low quartz (SiO2), nitrogen–boron complex (NO–BSi), charge +1, C1 symmetry, local vibrational mode: the 2nd highest of 3; DFT (r2SCAN) (remark: its lab check passed, but had no case like this; may lie within the host's longitudinal optical band); ¹¹B→¹⁰B isotope shift of the harmonic frequency for the defect's B atom 19.9 cm^-1; Δω_harm (¹⁴N → ¹⁵N at the defect N) -2.2 cm^-1